Compound & Case & Theory & Remark & E$_{ads}$ − E$_{ads}$(clean surface), positive if weaker [eV] \\
\hline
MoH2Cp2 adsorbed on Mo(110) precovered with 11.4 NH per nm² & 1.75 nm² surface supercell & RPBE//rev-vdW-DF2 & the same calculation in rev-vdW-DF2 missed its lab check on clean surfaces; it may split as it lands; an adsorbed state may be short-lived; it binds differently on the clean surface & 1.22 \\
SiH$_{3}$SiH$_{2}$SiH$_{2}$ on Si-terminated CoSi$_{2}$(111) with 16.1 preadsorbed Si atoms per nm² & 1.12 nm² surface supercell & optB88-vdW//rev-vdW-DF2 & the same calculation in rev-vdW-DF2 missed its lab check on clean surfaces; a pose with a barely broken bond is lower; an adsorbed state may be short-lived & 0.07 \\
NH$_{3}$ adsorbate on the Rh(111) slab with a pre-existing adlayer of 1.3 Cp rings/nm² & 1.57 nm² surface supercell & rev-vdW-DF2 & this method missed its lab check on clean surfaces; the clean surface's cell may differ in width & 0.17 \\
SiH3N(CH3)2 adsorbed on Ni/Si-terminated NiSi(111) precovered with 2.6 Si per nm² & 1.16 nm² cell & optB88-vdW//rev-vdW-DF2 & the same calculation in rev-vdW-DF2 missed its lab check on clean surfaces; an adsorbed state may be short-lived; it may split as it lands & 0.29 \\